Calculated properties

Compound & Case & Functional & Remark & E$_{rel}$ with respect to H_ads [eV] \\
\hline
subsurface H_i at the Si-terminated hexagonal MoSi$_{2}$(10$\bar{1}$1) surface & hydrogen overlayer of 9.8 atoms/nm² (7 per cell), most loosely bound atom at its most stable interstitial site within a depth of 2.15 Å, others left adsorbed & BEEF-vdW on rescaled rev-vdW-DF2 geometries & the same calculation in rev-vdW-DF2 missed its lab check on pure metals & 1.18 \\
subsurface interstitial H under the ferromagnetic Co(0001) surface & the most weakly bound atom of an adsorbed layer of 14.7 H atoms/nm² (7 per cell), with the others left on the surface, most stable site 2.15 to 4.3 Å deep & RPBE on rescaled rev-vdW-DF2 geometries & the same calculation in rev-vdW-DF2 missed its lab check on pure metals & 0.50 \\